With PET-OMat-S+D3(BJ) (machine-learned potential), we obtain for InTe in P-6m2 a C44 of 10.56 GPa and a ν_VRH of 0.275.
Calculations on Zn3SeTe2 in P3m1 with Stillinger-Weber (force field) yield a C44 of 25.24 GPa, a ν_VRH of 0.321, an aggregate compressional wave velocity VP of 4.401 km/s, a transverse acoustic velocity vT in polycrystalline form of 2.261 km/s and a Debye temperature (elastic) of 252.9 K.
Calculations on YCu2InO4 in P-3m1 with MACE-MPA-0 (machine-learned potential) yield a C44 of 18.80 GPa, a ν_VRH of 0.363, an aggregate compressional wave velocity VP of 5.426 km/s, a transverse acoustic velocity vT in polycrystalline form of 2.517 km/s and a Debye temperature (elastic) of 340.3 K.
With MACE-MPA-0+D3(BJ) (machine-learned potential), we obtain for Zn5C2Te in P-62m a C44 of 8.90 GPa, a ν_VRH of 0.351, an aggregate compressional wave velocity VP of 3.841 km/s, a transverse acoustic velocity vT in polycrystalline form of 1.840 km/s and a Debye temperature (elastic) of 240.8 K.
With PET-MAD-S 1.6 (machine-learned potential), we obtain for Ni2SO in P4/mmm a C44 of 39.71 GPa, a ν_VRH of 0.355, an aggregate compressional wave velocity VP of 6.124 km/s, a transverse acoustic velocity vT in polycrystalline form of 2.901 km/s and a Debye temperature (elastic) of 439.0 K.
With PET-OMat-S (machine-learned potential), we obtain for InBNP in P3m1 a C44 of 42.40 GPa.
With MACE-MPA-0 (machine-learned potential), we obtain for NbMoN2 in P3m1 a C44 of 9.68 GPa.
With PET-OMat-S (machine-learned potential), we obtain for CoPdNi6 in P4/mmm a C44 of 118.5 GPa, a ν_VRH of 0.305, an aggregate compressional wave velocity VP of 5.741 km/s, a transverse acoustic velocity vT in polycrystalline form of 3.038 km/s and a Debye temperature (elastic) of 449.2 K.